GGA-PBEsol predicts that NaH<sub>2</sub>AlCO<sub>5</sub> (space group Imma, No. 74) (-1% uniaxial strain along [001]) has a theoretical smallest direct gap of 5.178 eV.
GW (G₀W₀@PBE) predicts that GeRu<sub>4</sub>Si<sub>3</sub> (space group R3, No. 146) (+0.75% uniaxial strain along [0001]) (remark: doubtful: the step to a band edge, which was taken from another method's bands, may not hold here) has a theoretical smallest direct gap of 0.369 eV.